Calculated properties

At the r²SCAN level, Sr4HfMn3O12 [Cmmm, #65] shows a magnetization M of 0.2 Bohr magnetons per atom.